Within r²SCAN, NbSiC₂ (P3m1, #156) is found to have a cell volume per atom of 12 Å^3/atom.

cubic InN (at 4.5 GPa) was studied in GGA-PBE, where its unit-cell edge length a equals 4.994 Å, its crystallographic density Dx equals 6.869 g/cm3, its mean nearest-neighbor separation equals 2.163 Å and its ⟨d⟩ from the In site to its 4 NNs equals 2.163 Å. Experimentally, InN (3C, F-43m) at ambient pressure has a = 4.98 Å (298 K). Experimentally, InN (cubic, F-43m) at ambient pressure has a density of 6.97 g/cm³ (X-ray).